Q: What does DFT (PBEsol) give for the neutral Te vacancy in Cd4SSeTe2 (Pmm2) (supercell of 32 atoms)?
A: The mean outward shift of the defect site's first shell of neighbours is -0.138 Å and the largest shift of a host atom is 0.819 Å.

Task: estimate the r2SCAN meta-GGA result for a neutral Te vacancy in Ca3NTe (Pm-3m) (40-atom cell).
Answer: mean outward shift of the defect site's first shell of neighbours -0.062 Å and largest shift of a host atom 0.062 Å

Q: What does HSE06 hybrid DFT give for a neutral S vacancy (site 4 of 5) in Cd8S5Te3 (Cm) (32-atom cell)?
A: The mean outward shift of the defect site's first shell of neighbours is -0.174 Å and the largest shift of a host atom is 0.775 Å.

Q: What does HSE06 hybrid DFT give for a neutral O vacancy (site 2 of 3) in BaScAsO5 (C2/c) (32-atom cell)?
A: The mean outward shift of the defect site's first shell of neighbours is -0.084 Å and the largest shift of a host atom is 0.234 Å.

Q: What does DFT (PBEsol) give for neutral antisite As on the Mn sublattice in LiMnAs (P4/nmm) (supercell of 24 atoms)?
A: The mean outward shift of the defect site's first shell of neighbours is 0.209 Å and the largest shift of a host atom is 0.213 Å.

Q: What does r2SCAN meta-GGA give for the neutral Fe vacancy (site 4 of 4) in Fe15Ni (Pm-3m) (supercell of 32 atoms)?
A: The mean outward shift of the defect site's first shell of neighbours is -0.107 Å and the largest shift of a host atom is 0.131 Å.

Task: estimate the HSE06 hybrid DFT result for neutral antisite Cd on the Ba sublattice in Ba2CdTeO6 (R-3) (supercell of 30 atoms).
Answer: mean outward shift of the defect site's first shell of neighbours 0.002 Å and largest shift of a host atom 0.485 Å

Q: What does r2SCAN meta-GGA give for the neutral Fe vacancy (next to 4 Fe and 8 Pd) in Fe3Pd5 (Cmmm) (supercell of 32 atoms)?
A: The mean outward shift of the defect site's first shell of neighbours is -0.024 Å and the largest shift of a host atom is 0.067 Å.

Task: estimate the r2SCAN meta-GGA result for the neutral Ni vacancy (site 1 of 2) in RhFeNi2O6 (R3) (supercell of 40 atoms).
Answer: mean outward shift of the defect site's first shell of neighbours 0.127 Å and largest shift of a host atom 0.295 Å

Q: What does r2SCAN meta-GGA give for neutral antisite Si on the Rh sublattice in Ti2RhSi2 (P4/mbm) (supercell of 30 atoms)?
A: The mean outward shift of the defect site's first shell of neighbours is 0.086 Å and the largest shift of a host atom is 0.087 Å.

Task: estimate the r2SCAN meta-GGA result for the neutral In vacancy (next to 6 As) in In4PAs3 (R-3m) (supercell of 32 atoms).
Answer: mean outward shift of the defect site's first shell of neighbours 0.015 Å and largest shift of a host atom 0.364 Å

Task: estimate the r2SCAN meta-GGA result for the neutral Ag vacancy (site 2 of 4) in Ca3Ag8Ga (Cm) (supercell of 36 atoms).
Answer: mean outward shift of the defect site's first shell of neighbours -0.013 Å and largest shift of a host atom 0.126 Å

Q: What does r2SCAN meta-GGA give for the neutral Ba vacancy in Ba2ZrRuO6 (Fm-3m) (supercell of 30 atoms)?
A: The mean outward shift of the defect site's first shell of neighbours is 0.043 Å and the largest shift of a host atom is 0.116 Å.

Task: estimate the r2SCAN meta-GGA result for the neutral B vacancy in Ir3B2 (Fdd2) (supercell of 30 atoms).
Answer: mean outward shift of the defect site's first shell of neighbours -0.039 Å and largest shift of a host atom 0.107 Å

Q: What does r2SCAN meta-GGA give for a neutral Au vacancy (site 3 of 5) in Au5Ag (Amm2) (36-atom cell)?
A: The mean outward shift of the defect site's first shell of neighbours is -0.055 Å and the largest shift of a host atom is 0.101 Å.

Task: estimate the r2SCAN meta-GGA result for a neutral Ba vacancy in Ba3AlN3 (P63/m) (42-atom cell).
Answer: mean outward shift of the defect site's first shell of neighbours 0.214 Å and largest shift of a host atom 0.333 Å

Task: estimate the r2SCAN meta-GGA result for the neutral O vacancy (5-fold site) in Ba2CuWO6 (I4/mmm) (supercell of 30 atoms) (remark: doubtful: a label or description may not fit the structure that was computed).
Answer: mean outward shift of the defect site's first shell of neighbours 0.170 Å

Q: What does rev-vdW-DF2 give for the neutral Sb vacancy (3-fold site) in BiSbSTe2 (P1) (supercell of 30 atoms) (remark: doubtful: a reported test of magnetic order or of stability may not show what is said of it)?
A: The mean outward shift of the defect site's first shell of neighbours is 0.463 Å and the largest shift of a host atom is 0.948 Å.

Q: What does r2SCAN meta-GGA give for a neutral Ge vacancy (next to 2 Hf, 3 Pd and 4 Sc) in Sc2HfPd3Ge3 (Amm2) (36-atom cell)?
A: The mean outward shift of the defect site's first shell of neighbours is -0.029 Å and the largest shift of a host atom is 0.135 Å.

Q: What does r2SCAN meta-GGA give for the neutral Ca vacancy (12-fold site) in Ca6ZnAl (C2/m) (supercell of 32 atoms)?
A: The mean outward shift of the defect site's first shell of neighbours is -0.054 Å and the largest shift of a host atom is 0.230 Å.

Task: estimate the r2SCAN meta-GGA result for the neutral Si vacancy (next to 2 Mo, 5 Si and 3 W) in W2Mo2GeSi7 (Cm) (supercell of 36 atoms).
Answer: mean outward shift of the defect site's first shell of neighbours -0.035 Å and largest shift of a host atom 0.157 Å

Q: What does r2SCAN meta-GGA give for the neutral Ti vacancy (3-fold site) in Ti4SnN2O (P-6m2) (supercell of 32 atoms)?
A: The mean outward shift of the defect site's first shell of neighbours is 0.045 Å and the largest shift of a host atom is 0.089 Å.

Task: estimate the DFT (PBEsol) result for neutral antisite Al on the Nb sublattice in NbMnFeAl (F-43m) (supercell of 32 atoms).
Answer: mean outward shift of the defect site's first shell of neighbours -0.036 Å and largest shift of a host atom 0.041 Å

Q: What does r2SCAN meta-GGA give for the neutral N vacancy (site 4 of 8) in Y3Sc4InN8 (R3m) (supercell of 48 atoms)?
A: The mean outward shift of the defect site's first shell of neighbours is 0.102 Å and the largest shift of a host atom is 0.130 Å.

Q: What does r2SCAN meta-GGA give for a neutral W vacancy in Nb3W (R-3m) (32-atom cell)?
A: The mean outward shift of the defect site's first shell of neighbours is -0.062 Å and the largest shift of a host atom is 0.098 Å.

Task: estimate the HSE06 hybrid DFT result for the neutral Se vacancy (site 3 of 6) in Ag3In2GaSe6 (C2) (supercell of 24 atoms).
Answer: mean outward shift of the defect site's first shell of neighbours 0.175 Å and largest shift of a host atom 0.926 Å

Q: What does r2SCAN meta-GGA give for the neutral N vacancy (site 5 of 5) in Sc7InN8 (Pmmm) (supercell of 32 atoms)?
A: The mean outward shift of the defect site's first shell of neighbours is 0.060 Å and the largest shift of a host atom is 0.126 Å.

Task: estimate the DFT (PBEsol) result for the neutral Al vacancy in Ga3AlN4 (I-42m) (supercell of 32 atoms).
Answer: mean outward shift of the defect site's first shell of neighbours 0.282 Å and largest shift of a host atom 0.285 Å

Task: estimate the DFT (PBEsol) result for a neutral Mg-on-Cd antisite (next to 3 S and 1 Se) in MgCd4S3Se2 (P1) (30-atom cell).
Answer: mean outward shift of the defect site's first shell of neighbours -0.056 Å and largest shift of a host atom 0.056 Å

Q: What does r2SCAN meta-GGA give for neutral antisite Sb on the As sublattice (site 3 of 3) in In8As7Sb (P-4m2) (supercell of 32 atoms)?
A: The mean outward shift of the defect site's first shell of neighbours is 0.134 Å and the largest shift of a host atom is 0.135 Å.

Q: What does r2SCAN meta-GGA give for the neutral Cu vacancy in PdCu2In (P4/mmm) (supercell of 32 atoms)?
A: The mean outward shift of the defect site's first shell of neighbours is -0.008 Å and the largest shift of a host atom is 0.145 Å.

Task: estimate the r2SCAN meta-GGA result for the neutral Nb vacancy in La2Nb2O5S2 (I4/mmm) (supercell of 33 atoms).
Answer: mean outward shift of the defect site's first shell of neighbours 0.207 Å and largest shift of a host atom 0.280 Å